compound	case	theory	calculated widest gap near the Fermi level [eV]	calculated gap between filled and empty levels [eV]	net spin moment of the cell [μB]	largest spin moment on one atom [μB]
germanium monosulfide (GeS)	indium incorporated on the germanium sublattice in a sheet, site fraction 1/16	HSE	1.520	1.520	1	0.207